Computed values

the calcium iron nitride Ca₂FeN₂ (C2/m, no. 12) was studied in r2SCAN meta-GGA, where its bulk modulus equals 80 GPa.